{"formula": "WS2 monolayer on a polar CuInP2S6 monolayer", "case": "2×2 on 1×1 unit cells, polar layer strained to match, value with its dipole toward WS2 minus value with it pointing away", "xc": "HSE06-D3(BJ) on r2SCAN+rVV10 geometries", "remark": "not checked against measurements", "change in the electrostatic potential step (vacuum above minus below) [V]": 1.016}